Crystal; Case; Functional; Remark; Result
low-cristobalite SiO2(101) with 4.9 single silanol groups per square nanometre; "reaction O-SiMe3* + AlMe2(OiPr) → O-AlMe(OiPr)* + SiMe4 (inhibitor's displacement; following O-H* + SiMe3(NMe2) → O-SiMe3* + HNMe2; the grafted Si is bonded to one O of the surface), lateral cell area of 1.63 nm²"; rev-vdW-DF2//r2SCAN+rVV10; "not checked against measurements; a higher saddle may lie on the way"; "E_a from the adsorbed state 1.91 eV; saddle-point energy relative to the separated reactants 0.50 eV; reverse activation energy from the adsorbed products 2.08 eV"
Cl/Si(001)-(2×1), Cl-covered everywhere but the reaction site; reaction Cl* + H* → HCl(g) (recombinative desorption) at the two atoms of one dimer (Si-Cl and Si-H), lateral cell area of 2.36 nm²; HSE06-D3(BJ)//r2SCAN+rVV10 with a ωB97M-V cluster correction; "r2SCAN+rVV10 missed its lab check on barriers; the saddle may be that of another motion"; "energy barrier 2.58 eV; reverse activation energy from the adsorbed products 0.13 eV; effective energy barrier including the desorption step (largest climb from any state to any later state) 3.08 eV"
amorphous Al2O3 with 7.2 OH per nm²; "reaction C3H7Cl2OSi* + H2 → C3H8Cl2OSi + H* at a full inhibitor layer of trichloro(propyl)silane (bound by Si(nPr)Cl3 + H* → SiC3H7Cl2* + HCl; 2.7 per nm²), 1.11 nm² cell"; r2SCAN+rVV10; "this method missed its lab check on layers' densities and losses; one patch of a glass that a learned potential made; the slab has a lower form"; "activation barrier relative to the adsorbed state 2.22 eV; E_TS − E(separated reactants) 2.10 eV; reaction energy to the adsorbed products, relative to the separated reactants 2.07 eV; reaction energy between isolated reactants and isolated products 2.45 eV; by-product desorption energy 0.38 eV"
a-TiO2 slab with 4.1 surface OH per nm²; "reaction C2H3O2* + H2O → AcOH + OH* at a full inhibitor layer of acetic acid (bound by AcOH + OH* → C2H3O2* + H2O; 4.1 per nm²), slab cell with a surface area of 1.46 nm²"; rev-vdW-DF2//r2SCAN+rVV10; "r2SCAN+rVV10 missed its lab check on layers' densities and losses; includes a rearrangement of the surface; one patch of a glass that a learned potential made"; activation barrier relative to the adsorbed state 0.01 eV